Computed values

P-62m Pd2Si(11-21) on P-3m1 La2O3(01-11) | r2SCAN+rVV10 (remark: this method failed a lab check: work of separation) | ideal work of separation (W_sep) 1.26 J/m^2